Computed values

With SevenNet-0 (machine-learned potential), we obtain for Mn₃Co₂Ni [P-3m1] a GH of 31.11 GPa, an E_VRH of 86.10 GPa, an elastic stiffness constant C11 of 169.8 GPa, an elastic stiffness constant C12 of 104.7 GPa, an elastic stiffness constant C13 of 95.15 GPa and an elastic stiffness constant C33 of 181.4 GPa.
Calculations on Zr₂Fe₃Ge [P6₃/mmc] ((0001)-plane biaxial strain: -2.4%) with DFT-r2SCAN yield a computed energy gap of 0.00 eV.
With DFT (LDA), we obtain for Ga₃Al₃NAs₅ [Pmm2] a volume of 20.3 Å3/atom.
Calculations on CoNiSi₂ [P4/mmm] with DFT (LDA) (remark: doubtful: it includes the strain energy of another functional's geometry) yield a formation energy of -0.45 eV atom⁻¹.
With DFT-PBEsol, we obtain for NbNiSi [F-43m] ((111)-plane biaxial strain: -0.75%) an electronic DOS in a window of about ±0.2 eV centered on the Fermi energy of 0.927 states/eV per atom, an avg. Fermi velocity vF of 3.134 10⁵ m/s, a strain energy Es of 1.620 meV atom⁻¹ and a mean in-plane stress (negative in compression) of -2.297 GPa.
With PET-OMat-S (machine-learned potential), we obtain for FeCoS₂ [R-3m] an elastic stiffness constant C44 of 35.18 GPa, a Poisson's ratio from the Hill-averaged bulk and shear moduli of 0.357, an isotropic aggregate VP of 4.494 km s⁻¹, a shear sound speed (polycrystalline) of 2.122 km s⁻¹ and a ΘD (elastic) of 296.6 K.
Calculations on GaB₂AsSb₂ [P3m1] with DFT-r2SCAN yield a volume of 19.8 Å3/atom.
Calculations on BaMgSeTe [R3m] with DFT-r2SCAN yield a computed minimum vertical band gap of 2.374 eV.
Calculations on sodium peroxide [Immm] ((010)-plane biaxial strain: -3.6%) with DFT-PBE yield a static dielectric constant ε0 of 4.8.
Calculations on HfZr [P-6m2] (+2% biaxial strain in the (0001) plane) with revPBE yield a volume of 24.0 Å3/atom.
Calculations on Hf₆V₇Ni [P6₃/mmc] with DFT-PBE yield an a-axis length of 8.041 Å and a unit-cell edge length c of 8.669 Å.
With PET-OMat-S (machine-learned potential), we obtain for thortveitite-type indium disilicate (uniaxial [100] strain of -1.2%) a strain energy Es of 1.031 meV atom⁻¹ and a σ_uniaxial (tensile > 0) of -2.210 GPa.
With DFT-PBE, we obtain for Mn4Se3Te [Pmm2] (remark: doubtful) a formation energy of -0.32 eV atom⁻¹.
With DFT-r2SCAN, we obtain for ordered Mg₀.₂₅Zn₀.₇₅Cl₂ [Immm] a volume of 21.2 Å3/atom.
With DFT-r2SCAN, we obtain for hcp aluminum ((0001) biaxial strain, ε∥ = +1%, ε⊥ = 0) an electronic DOS in a window of about ±0.2 eV centered on the Fermi energy of 0.389 states/eV per atom and an avg. Fermi velocity vF of 15.31 10⁵ m/s.
With DFT-PBEsol, we obtain for ordered Hf₀.₂₅Ti₀.₇₅O₂ [Cm] ((001)-plane biaxial strain: +2.4%) a direction-averaged hole mass mh (harmonic mean) of 1.374 m0 and a mean in-plane stress (negative in compression) of 6.370 GPa.